First-principles data

According to r2SCAN meta-GGA, an iridium atom occupying a zirconium lattice site (Ir_Zr) in monoclinic ZrO₂ [P2₁/c] (spin magnetic moments of 2 and 1 μB in charge states +1 and 0, respectively) (remark: the spin is unsure; such values missed their lab check) has a PL FWHM (0 K, electron capture, initial charge +1) of 0.48 eV.

At the HSE06 hybrid DFT level, the aluminum-carbon pair (Al_Si–Cᵢ) in diamond cubic Si (spin state with total moment 0 μB for defect charge +1 and 1 μB for defect charge 0, metastable form of the defect at charge +1) (remark: the same atoms are lower as another defect; one charge would lose its carrier to a band; such values missed their lab check) shows a PL FWHM (0 K, electron capture, initial charge +1) of 0.11 eV.

At the HISS level, the zinc-vacancy pair (Zn_Ga–V_N) in wurtzite GaN (spin magnetic moments of 1 and 0 μB in charge states +1 and 0, respectively) (remark: one charge is never the lowest (negative U); such values missed their lab check) shows a PL FWHM (0 K, electron capture, initial charge +1) of 0.43 eV.

At the HSE06 hybrid DFT level, Zn on Si's site in 4H-SiC [P63mc] (on the hexagonal site of Si, net spin 2 μB at charge 0 and 1 μB at charge -1, in a metastable form at charge 0 and -1) (remark: the spin is unsure; such values missed their lab check) shows a luminescence band width at 0 K for capture of a hole by the defect with charge -1 of 0.32 eV.

At the HISS level, the scandium-vacancy pair (Sc_Hf–V_O) in monoclinic HfO₂ [P2₁/c] (O site in a shell of 3 Hf, mean radius 2.08 Å, charge states 0 and -1 with net moments of 1 μB and 0 μB respectively, the -1 state being metastable) (remark: the host also self-traps holes; such values missed their lab check) shows a luminescence band width at 0 K for capture of a hole by the defect with charge -1 of 0.51 eV.

At the HISS level, the tungsten interstitial (Wᵢ) in sapphire (Al₂O₃) (spin state with total moment 0 μB for defect charge +6 and 1 μB for defect charge +5, metastable form of the defect at charge +5) (remark: the same atoms are lower as another defect; one charge is never the lowest (negative U); an unsure charge correction; such values missed their lab check) shows a PL FWHM (0 K, electron capture, initial charge +6) of 0.78 eV.

According to HSE06 hybrid DFT, Pb on Ga's site in β-Ga2O3 [C2/m] (on the Ga site with 6 O neighbours at a mean 2.00 Å, net spin 0 μB at charge +1 and 1 μB at charge 0) (remark: one charge is never the lowest (negative U); the host also self-traps holes; such values missed their lab check) has a luminescence band width at 0 K for capture of a hole by the defect with charge 0 of 0.56 eV.

At the DD-r2SCAN level, a technetium atom occupying a silicon lattice site (Tc_Si) in beta-Si₃N₄ [P6₃/m] (spin state with total moment 1 μB for defect charge -2 and 0 μB for defect charge -3, metastable form of the defect at charge -3) (remark: one charge is never the lowest (negative U); a lower electronic state was found; such values missed their lab check) shows a luminescence band width at 0 K for capture of a hole by the defect with charge -3 of 0.50 eV.

At the DD-r2SCAN level, Pd on Ga's site in zinc-blende GaP [F-43m] (net spin 1 μB at charge -2 and 0 μB at charge -3) (remark: such values missed their lab check) shows a luminescence band width at 0 K for capture of a hole by the defect with charge -3 of 0.14 eV.

At the r2SCAN meta-GGA level, a lithium atom occupying an aluminum lattice site (Li_Al) in wurtzite AlN [P6₃mc] (spin magnetic moments of 1 and 0 μB in charge states -1 and -2, respectively) (remark: such values missed their lab check) shows a PL FWHM (0 K, electron capture, initial charge -1) of 0.58 eV and a luminescence band width at 0 K for capture of a hole by the defect with charge -2 of 0.40 eV.

According to HSE06 hybrid DFT, an antimony atom occupying a hafnium lattice site (Sb_Hf) in ordered Hf₀.₅Zr₀.₅O₂ [Pc] (spin magnetic moments of 1 and 0 μB in charge states -4 and -5, respectively) (remark: one charge is never the lowest (negative U); the same atoms are lower as another defect; an unsure charge correction; the host also self-traps holes; such values missed their lab check) has a luminescence band width at 0 K for capture of a hole by the defect with charge -5 of 0.43 eV.

At the HISS level, the boron-vacancy pair (B_C–V_C) in C [Fd-3m] (spin magnetic moments of 0 and 1 μB in charge states +1 and 0, respectively) (remark: such values missed their lab check) shows a PL FWHM (0 K, electron capture, initial charge +1) of 0.25 eV and a luminescence band width at 0 K for capture of a hole by the defect with charge 0 of 0.24 eV.

According to HSE06 hybrid DFT, an iridium atom occupying a gallium lattice site (Ir_Ga) in ZB GaAs (spin magnetic moments of 2 and 3 μB in charge states 0 and -1, respectively) (remark: the spin is unsure; such values missed their lab check) has a PL FWHM (0 K, electron capture, initial charge 0) of 0.11 eV and a luminescence band width at 0 K for capture of a hole by the defect with charge -1 of 0.11 eV.

At the DD-r2SCAN level, an aluminum atom occupying an yttrium lattice site (Al_Y) in cubic Y₂O₃ (6-fold O-coordinated Y site, mean distance 2.28 Å, total magnetic moment 1 μB for q = +1 and 0 μB for q = 0) (remark: such values missed their lab check) shows a PL FWHM (0 K, electron capture, initial charge +1) of 0.58 eV.